Relaxed structures from a DFT study of Al on Ga's site at the Ga core of the 30° Shockley partial in GaAs (F-43m)

They can include metastable forms and reference structures, such as a clean host or a free molecule. Learned potentials proposed many of the starting structures, and made any amorphous part.

The defect in the perfect supercell (AlAs288Ga287), relaxed in r2SCAN:
576
Lattice="20.8284 -19.6372 0 20.8284 19.6372 0 0 0 16.0337" pbc="T T T"
As 20.829 -17.183 0
Ga 23.143 -16.364 0
As 16.2 -13.91 0
As 23.143 -13.91 0
Ga 18.514 -13.091 0
Ga 25.457 -13.091 0
As 11.572 -10.637 0
As 18.515 -10.637 0
As 25.457 -10.637 0
Ga 13.886 -9.819 0
Ga 20.829 -9.819 0
Ga 27.772 -9.819 0
As 13.886 -7.364 0
As 20.829 -7.364 0
As 27.77 -7.364 0.001
Ga 9.257 -6.546 0
Ga 16.2 -6.546 0
Ga 23.143 -6.546 0
Ga 30.084 -6.547 0
As 9.257 -4.091 0
As 16.2 -4.091 0
As 23.143 -4.091 0
As 30.086 -4.092 0
As 37.028 -4.092 0
Ga 4.629 -3.273 0
Ga 11.572 -3.273 0
Ga 18.515 -3.273 0
Ga 25.457 -3.273 0
Ga 32.4 -3.271 0
As 4.629 -0.818 0
As 11.572 -0.818 0
As 18.515 -0.819 0
As 25.458 -0.818 0
As 32.4 -0.817 0.001
As 39.343 -0.819 0
Ga 0 0 0
Ga 6.943 0 0
Ga 13.886 0 0
Ga 20.829 0 0
Ga 27.772 0 0
Ga 34.714 0 0
As 6.943 2.455 0
As 13.886 2.454 0
As 20.829 2.454 0
As 27.772 2.454 0
As 34.714 2.454 0
Ga 9.257 3.273 0
Ga 16.2 3.272 0
Ga 23.143 3.273 0
Ga 30.086 3.273 0
Ga 37.029 3.273 0
As 9.257 5.727 0
As 16.2 5.727 0
As 23.143 5.727 0
As 30.086 5.727 0
Ga 11.572 6.546 0
Ga 18.515 6.545 0
Ga 25.457 6.545 0
Ga 32.4 6.545 0
As 11.572 9 0
As 18.515 9 0
As 25.457 9 0
Ga 13.887 9.818 0.002
Ga 20.829 9.818 0
Ga 27.771 9.819 0
As 13.886 12.273 0
As 20.829 12.273 0
As 27.771 12.273 0
Ga 16.202 13.09 0.002
Ga 23.143 13.091 0
As 23.143 15.546 0
Ga 18.514 16.364 0
Ga 19.671 -16.364 2.004
As 19.672 -13.91 2.004
As 26.614 -13.91 2.004
Ga 15.043 -13.092 2.004
Ga 21.986 -13.091 2.004
As 15.043 -10.637 2.004
As 21.986 -10.637 2.004
As 28.929 -10.637 2.004
Ga 10.415 -9.819 2.004
Ga 17.357 -9.819 2.004
Ga 24.3 -9.819 2.004
As 10.415 -7.364 2.004
As 17.357 -7.364 2.004
As 24.3 -7.364 2.004
As 31.243 -7.364 2.004
Ga 12.729 -6.546 2.004
Ga 19.672 -6.546 2.004
Ga 26.614 -6.546 2.005
Ga 33.558 -6.547 2.006
As 5.786 -4.091 2.004
As 12.729 -4.091 2.004
As 19.672 -4.091 2.004
As 26.615 -4.091 2.004
As 33.557 -4.092 2.004
Ga 8.1 -3.273 2.004
Ga 15.043 -3.273 2.004
Ga 21.986 -3.273 2.004
Ga 28.929 -3.273 2.004
Ga 35.872 -3.273 2.004
As 1.157 -0.818 2.004
As 8.1 -0.818 2.004
As 15.043 -0.819 2.004
As 21.986 -0.818 2.004
As 28.929 -0.819 2.004
As 35.871 -0.819 2.004
Ga 3.472 0 2.004
Ga 10.414 0 2.004
Ga 17.357 0 2.004
Ga 24.3 0 2.004
Ga 31.243 0 2.005
Ga 38.186 0 2.004
As 3.472 2.455 2.004
As 10.414 2.454 2.004
As 17.357 2.454 2.004
As 24.3 2.454 2.004
As 31.243 2.455 2.004
As 38.186 2.454 2.004
Ga 5.786 3.273 2.004
Ga 12.729 3.273 2.004
Ga 19.672 3.273 2.004
Ga 26.615 3.273 2.004
Ga 33.557 3.273 2.004
As 12.729 5.727 2.004
As 19.672 5.727 2.004
As 26.614 5.727 2.004
As 33.557 5.727 2.004
Ga 8.1 6.545 2.004
Ga 15.043 6.545 2.005
Ga 21.986 6.545 2.004
Ga 28.929 6.546 2.004
As 15.044 8.999 2.005
As 21.986 9 2.004
As 28.929 9 2.004
Ga 10.415 9.818 2.004
Ga 17.358 9.818 2.004
Ga 24.3 9.818 2.004
As 17.359 12.273 2.005
As 24.3 12.273 2.004
Ga 19.673 13.092 2.004
Ga 26.614 13.091 2.004
As 19.672 15.546 2.004
Ga 21.986 16.364 2.004
As 20.829 -17.183 4.008
Ga 23.143 -16.364 4.008
As 16.2 -13.91 4.008
As 23.143 -13.91 4.008
Ga 18.514 -13.092 4.008
Ga 25.457 -13.091 4.008
As 11.572 -10.637 4.008
As 18.515 -10.637 4.008
As 25.457 -10.637 4.008
Ga 13.886 -9.819 4.008
Ga 20.829 -9.819 4.008
Ga 27.771 -9.819 4.008
As 13.886 -7.364 4.008
As 20.829 -7.364 4.008
As 27.771 -7.364 4.008
Ga 9.257 -6.546 4.008
Ga 16.2 -6.546 4.008
Ga 23.143 -6.546 4.008
Ga 30.086 -6.546 4.008
As 9.257 -4.091 4.008
As 16.2 -4.091 4.008
As 23.143 -4.091 4.008
As 30.086 -4.091 4.008
As 37.029 -4.091 4.008
Ga 4.629 -3.273 4.008
Ga 11.572 -3.273 4.008
Ga 18.515 -3.273 4.008
Ga 25.457 -3.273 4.008
Ga 32.4 -3.273 4.008
As 4.629 -0.818 4.008
As 11.572 -0.818 4.008
As 18.515 -0.818 4.008
As 25.458 -0.818 4.008
As 32.4 -0.819 4.008
As 39.343 -0.819 4.008
Ga 0 0 4.008
Ga 6.943 0 4.008
Ga 13.886 0 4.008
Ga 20.829 0 4.008
Ga 27.772 0 4.008
Ga 34.714 0 4.008
As 6.943 2.455 4.008
As 13.886 2.454 4.008
As 20.829 2.454 4.008
As 27.772 2.454 4.008
As 34.714 2.454 4.008
Ga 9.257 3.273 4.008
Ga 16.2 3.272 4.008
Ga 23.143 3.273 4.008
Ga 30.086 3.273 4.008
Ga 37.029 3.273 4.008
As 9.257 5.727 4.008
As 16.201 5.727 4.009
As 23.143 5.727 4.008
As 30.086 5.728 4.008
Ga 11.572 6.545 4.008
Ga 18.515 6.545 4.008
Ga 25.457 6.545 4.008
Ga 32.4 6.546 4.008
As 11.572 9 4.008
As 18.515 9 4.009
As 25.457 9 4.008
Ga 13.886 9.818 4.008
Ga 20.829 9.818 4.008
Ga 27.771 9.819 4.008
As 13.886 12.273 4.01
As 20.829 12.273 4.009
As 27.771 12.273 4.008
Ga 16.2 13.091 4.009
Ga 23.143 13.091 4.008
As 23.143 15.546 4.008
Ga 18.515 16.364 4.008
Ga 19.671 -16.364 6.013
As 19.672 -13.91 6.013
As 26.614 -13.91 6.013
Ga 15.043 -13.092 6.013
Ga 21.986 -13.091 6.013
As 15.043 -10.637 6.013
As 21.986 -10.637 6.013
As 28.929 -10.637 6.013
Ga 10.415 -9.819 6.013
Ga 17.357 -9.819 6.013
Ga 24.3 -9.818 6.013
As 10.414 -7.364 6.013
As 17.357 -7.364 6.013
As 24.3 -7.364 6.013
As 31.243 -7.364 6.013
Ga 12.729 -6.546 6.013
Ga 19.671 -6.546 6.013
Ga 26.614 -6.546 6.013
Ga 33.557 -6.546 6.013
As 5.786 -4.091 6.013
As 12.729 -4.091 6.013
As 19.672 -4.091 6.013
As 26.615 -4.091 6.013
As 33.557 -4.091 6.013
Ga 8.1 -3.273 6.013
Ga 15.043 -3.273 6.013
Ga 21.986 -3.273 6.013
Ga 28.929 -3.273 6.013
Ga 35.871 -3.273 6.013
As 1.157 -0.818 6.013
As 8.1 -0.818 6.013
As 15.043 -0.818 6.013
As 21.986 -0.818 6.013
As 28.929 -0.819 6.013
As 35.871 -0.819 6.013
Ga 3.472 0 6.013
Ga 10.414 0 6.013
Ga 17.357 0 6.013
Ga 24.3 0 6.013
Ga 31.243 0 6.013
Ga 38.186 0 6.013
As 3.472 2.455 6.013
As 10.414 2.455 6.013
As 17.358 2.454 6.013
As 24.3 2.454 6.013
As 31.243 2.454 6.013
As 38.186 2.454 6.013
Ga 5.786 3.273 6.013
Ga 12.729 3.273 6.013
Ga 19.672 3.273 6.013
Ga 26.614 3.273 6.013
Ga 33.557 3.273 6.013
As 12.729 5.727 6.013
As 19.672 5.727 6.013
As 26.614 5.727 6.013
As 33.557 5.727 6.013
Ga 8.1 6.546 6.013
Ga 15.043 6.545 6.013
Ga 21.986 6.545 6.013
Ga 28.929 6.546 6.013
As 15.043 9 6.013
As 21.986 9 6.013
As 28.929 9 6.013
Ga 10.415 9.818 6.013
Ga 17.357 9.818 6.013
Ga 24.3 9.818 6.013
As 17.357 12.273 6.013
As 24.3 12.273 6.013
Ga 19.672 13.091 6.013
Ga 26.614 13.091 6.013
As 19.672 15.546 6.013
Ga 21.986 16.364 6.013
As 20.829 -17.183 8.017
Ga 23.143 -16.364 8.017
As 16.2 -13.91 8.017
As 23.143 -13.91 8.017
Ga 18.514 -13.092 8.017
Ga 25.457 -13.091 8.017
As 11.572 -10.637 8.017
As 18.515 -10.637 8.017
As 25.457 -10.637 8.017
Ga 13.886 -9.819 8.017
Ga 20.829 -9.819 8.017
Ga 27.772 -9.819 8.017
As 13.886 -7.364 8.017
As 20.829 -7.364 8.017
As 27.771 -7.364 8.017
Ga 9.257 -6.546 8.017
Ga 16.2 -6.546 8.017
Ga 23.143 -6.546 8.017
Ga 30.086 -6.546 8.017
As 9.257 -4.091 8.017
As 16.2 -4.091 8.017
As 23.143 -4.091 8.017
As 30.086 -4.091 8.017
As 37.029 -4.091 8.017
Ga 4.629 -3.273 8.017
Ga 11.572 -3.273 8.017
Ga 18.515 -3.273 8.017
Ga 25.457 -3.273 8.017
Ga 32.4 -3.273 8.017
As 4.629 -0.818 8.017
As 11.572 -0.818 8.017
As 18.515 -0.818 8.017
As 25.458 -0.818 8.017
As 32.4 -0.818 8.017
As 39.343 -0.818 8.017
Ga 0 0 8.017
Ga 6.943 0 8.017
Ga 13.886 0 8.017
Ga 20.829 0 8.017
Ga 27.772 0 8.017
Ga 34.714 0 8.017
As 6.943 2.455 8.017
As 13.886 2.454 8.017
As 20.829 2.454 8.017
As 27.772 2.454 8.017
As 34.714 2.454 8.017
Ga 9.257 3.273 8.017
Ga 16.2 3.272 8.017
Ga 23.143 3.273 8.017
Ga 30.086 3.273 8.017
Ga 37.029 3.273 8.017
As 9.257 5.727 8.017
As 16.201 5.727 8.017
As 23.143 5.727 8.017
As 30.086 5.728 8.017
Ga 11.572 6.545 8.017
Ga 18.515 6.545 8.017
Ga 25.457 6.546 8.017
Ga 32.4 6.546 8.017
As 11.572 9 8.017
As 18.515 9 8.017
As 25.457 9 8.017
Ga 13.886 9.818 8.017
Ga 20.829 9.818 8.017
Ga 27.771 9.819 8.017
As 13.886 12.273 8.016
As 20.829 12.273 8.017
As 27.771 12.273 8.017
Ga 16.2 13.091 8.017
Ga 23.143 13.091 8.017
As 23.143 15.546 8.017
Ga 18.515 16.364 8.017
Ga 19.671 -16.364 10.021
As 19.672 -13.91 10.021
As 26.614 -13.91 10.021
Ga 15.043 -13.092 10.021
Ga 21.986 -13.091 10.021
As 15.043 -10.637 10.021
As 21.986 -10.637 10.021
As 28.929 -10.637 10.021
Ga 10.415 -9.819 10.021
Ga 17.357 -9.819 10.021
Ga 24.3 -9.819 10.021
As 10.415 -7.364 10.021
As 17.357 -7.364 10.021
As 24.3 -7.364 10.021
As 31.243 -7.364 10.021
Ga 12.729 -6.546 10.021
Ga 19.672 -6.546 10.021
Ga 26.614 -6.546 10.021
Ga 33.558 -6.547 10.019
As 5.786 -4.091 10.021
As 12.729 -4.091 10.021
As 19.672 -4.091 10.021
As 26.615 -4.091 10.021
As 33.557 -4.092 10.021
Ga 8.1 -3.273 10.021
Ga 15.043 -3.273 10.021
Ga 21.986 -3.273 10.021
Ga 28.929 -3.273 10.021
Ga 35.872 -3.273 10.021
As 1.157 -0.818 10.021
As 8.1 -0.818 10.021
As 15.043 -0.819 10.021
As 21.986 -0.818 10.021
As 28.929 -0.819 10.021
As 35.871 -0.819 10.021
Ga 3.472 0 10.021
Ga 10.414 0 10.021
Ga 17.357 0 10.021
Ga 24.3 0 10.021
Ga 31.243 0 10.021
Ga 38.186 0 10.021
As 3.472 2.455 10.021
As 10.414 2.454 10.021
As 17.357 2.454 10.021
As 24.3 2.454 10.021
As 31.243 2.455 10.021
As 38.186 2.454 10.021
Ga 5.786 3.273 10.021
Ga 12.729 3.273 10.021
Ga 19.672 3.273 10.021
Ga 26.615 3.273 10.021
Ga 33.557 3.273 10.021
As 12.729 5.727 10.021
As 19.672 5.727 10.021
As 26.614 5.727 10.021
As 33.557 5.727 10.021
Ga 8.1 6.546 10.021
Ga 15.043 6.545 10.021
Ga 21.986 6.545 10.021
Ga 28.929 6.546 10.021
As 15.044 8.999 10.021
As 21.986 9 10.021
As 28.929 9 10.021
Ga 10.415 9.818 10.021
Ga 17.358 9.818 10.021
Ga 24.3 9.818 10.021
As 17.359 12.273 10.02
As 24.3 12.273 10.021
Ga 19.672 13.091 10.021
Ga 26.614 13.091 10.021
As 19.672 15.546 10.021
Ga 21.986 16.364 10.021
As 20.829 -17.183 12.025
Ga 23.143 -16.364 12.025
As 16.2 -13.91 12.025
As 23.143 -13.91 12.025
Ga 18.514 -13.091 12.025
Ga 25.457 -13.091 12.025
As 11.572 -10.637 12.025
As 18.515 -10.637 12.025
As 25.457 -10.637 12.025
Ga 13.886 -9.819 12.025
Ga 20.829 -9.819 12.025
Ga 27.772 -9.819 12.025
As 13.886 -7.364 12.025
As 20.829 -7.364 12.025
As 27.77 -7.364 12.024
Ga 9.257 -6.546 12.025
Ga 16.2 -6.546 12.025
Ga 23.143 -6.546 12.025
Ga 30.084 -6.547 12.025
As 9.257 -4.091 12.025
As 16.2 -4.091 12.025
As 23.143 -4.091 12.025
As 30.086 -4.091 12.025
As 37.029 -4.092 12.025
Ga 4.629 -3.273 12.025
Ga 11.572 -3.273 12.025
Ga 18.515 -3.273 12.025
Ga 25.457 -3.273 12.025
Ga 32.4 -3.271 12.025
As 4.629 -0.818 12.025
As 11.572 -0.818 12.025
As 18.515 -0.818 12.025
As 25.458 -0.818 12.025
As 32.4 -0.818 12.024
As 39.343 -0.818 12.025
Ga 0 0 12.025
Ga 6.943 0 12.025
Ga 13.886 0 12.025
Ga 20.829 0 12.025
Ga 27.772 0 12.025
Ga 34.714 0 12.025
As 6.943 2.454 12.025
As 13.886 2.454 12.025
As 20.829 2.454 12.025
As 27.772 2.454 12.025
As 34.714 2.454 12.025
Ga 9.257 3.273 12.025
Ga 16.2 3.273 12.025
Ga 23.143 3.273 12.025
Ga 30.086 3.273 12.025
Ga 37.029 3.273 12.025
As 9.257 5.727 12.025
As 16.2 5.727 12.025
As 23.143 5.727 12.025
As 30.086 5.727 12.025
Ga 11.572 6.546 12.025
Ga 18.515 6.545 12.025
Ga 25.457 6.546 12.025
Ga 32.4 6.545 12.025
As 11.572 9 12.025
As 18.515 9 12.025
As 25.457 9 12.025
Ga 13.887 9.818 12.023
Ga 20.829 9.818 12.025
Ga 27.771 9.819 12.025
As 13.886 12.273 12.025
As 20.829 12.273 12.025
As 27.771 12.273 12.025
Ga 16.201 13.09 12.023
Ga 23.143 13.091 12.025
As 23.143 15.546 12.025
Ga 18.514 16.364 12.025
Ga 19.672 -16.364 14.03
As 19.672 -13.91 14.03
As 26.614 -13.91 14.03
Ga 15.043 -13.092 14.03
Ga 21.986 -13.091 14.03
As 15.043 -10.637 14.03
As 21.986 -10.637 14.029
As 28.928 -10.638 14.03
Ga 10.415 -9.819 14.03
Ga 17.357 -9.819 14.03
Ga 24.3 -9.819 14.029
As 10.415 -7.364 14.03
As 17.357 -7.364 14.029
As 24.3 -7.364 14.029
As 31.243 -7.364 14.029
Ga 12.729 -6.546 14.03
Ga 19.672 -6.546 14.029
Ga 26.615 -6.546 14.029
Al 33.557 -6.546 14.029
As 5.786 -4.091 14.03
As 12.729 -4.091 14.03
As 19.672 -4.091 14.029
As 26.615 -4.091 14.029
As 33.557 -4.092 14.029
Ga 8.1 -3.273 14.03
Ga 15.043 -3.273 14.03
Ga 21.986 -3.273 14.029
Ga 28.929 -3.273 14.029
Ga 35.871 -3.271 14.029
As 1.157 -0.818 14.03
As 8.1 -0.818 14.03
As 15.043 -0.819 14.03
As 21.986 -0.818 14.029
As 28.929 -0.819 14.029
As 35.872 -0.817 14.03
Ga 3.472 0 14.03
Ga 10.414 0 14.03
Ga 17.357 0 14.03
Ga 24.3 0 14.029
Ga 31.243 0 14.029
Ga 38.186 0 14.03
As 3.472 2.454 14.03
As 10.414 2.455 14.03
As 17.358 2.454 14.029
As 24.3 2.454 14.029
As 31.243 2.454 14.029
As 38.186 2.455 14.03
Ga 5.786 3.273 14.03
Ga 12.729 3.273 14.03
Ga 19.672 3.273 14.029
Ga 26.615 3.273 14.029
Ga 33.557 3.272 14.029
As 12.729 5.727 14.03
As 19.672 5.727 14.03
As 26.614 5.727 14.029
As 33.557 5.727 14.029
Ga 8.1 6.545 14.03
Ga 15.043 6.546 14.03
Ga 21.986 6.545 14.029
Ga 28.929 6.546 14.029
As 15.043 9 14.03
As 21.986 9 14.03
As 28.929 9 14.03
Ga 10.413 9.818 14.029
Ga 17.357 9.818 14.03
Ga 24.3 9.818 14.03
As 17.357 12.273 14.03
As 24.3 12.273 14.03
Ga 19.671 13.091 14.03
Ga 26.614 13.091 14.03
As 19.671 15.546 14.03
Ga 21.986 16.364 14.03
